Calculated properties

With r2SCAN, we obtain for double perovskite LiLa2NbO6 ((001) in-plane biaxial strain of -0.5%) an εs of 32.8. Calculations on cubic Sr3BiBr3 [Pm-3m] with PBEsol yield an εs of 12.0. Calculations on rhombohedral Rb2ZrCl6 [R-3] with r2SCAN yield an εs of 7.4. With PBEsol, we obtain for hexagonal AgCuAl2O4 [P-6m2] (-3.6% (0001) biaxial strain, out-of-plane dimension fixed) an εs of 10.6.